Calculated properties

Task: estimate the RPBE result for F diffusion along the (10-12)[1-210] symmetric tilt grain boundary in hcp Ru (remark: the same calculation in r2SCAN missed its lab check).
Answer: migration barrier of the pair of substitutional F and a vacancy on Ru sites (along [1-210]) 1.99 eV, migration barrier of the pair of substitutional F and a vacancy on Ru sites (along [10-1-1]) 2.60 eV, migration barrier of the interstitial F (along [1-210]) 0.54 eV and migration barrier of the interstitial F (along [10-1-1]) 2.54 eV